Calculated properties

crystal; symmetry; functional; result
Hf2ZrAlC2; P63/mmc; DFT-r2SCAN; net magnetic moment 0.00 μB per atom
Ga4Ti7O20; C2/m; DFT-r2SCAN; "density 4.68 g/cm³; energy above competing phases 11 meV/atom; cohesive energy 6.17 eV/atom"